Crystal & Space group & Method & Result \\
\hline
LaPdScSe3 & P21/m & DFT (r2SCAN) & interband absorption onset energy 0.79 eV; solar absorptance of an opaque sample 65 %; visible light transmittance of a 10 nm film 37 %; spectral width of the indefinite-permittivity range 0.00 eV; mean ε2 over 800–2500 nm (interband only, no Drude term) 1.9 \\
Rb2SrCaF6 & P21/c & DFT (r2SCAN) & Ca–F nearest-neighbor distance 2.25 angstrom; Sr–F nearest-neighbor distance 2.39 angstrom; Rb–F nearest-neighbor distance 2.83 angstrom \\
KAgSn2I6 & R3 & r²SCAN+rVV10 & ⟨q_Bader⟩(K) 0.82 e; ⟨q_Bader⟩(Ag) 0.42 e; ⟨q_Bader⟩(Sn) 0.97 e; ⟨q_Bader⟩(I) -0.53 e \\
Sr2Sb2O5 & Pnma & DFT (r2SCAN) & theoretical minimum vertical gap between the valence and conduction bands 2.68 eV; theoretical band gap including spin-orbit coupling 2.57 eV \\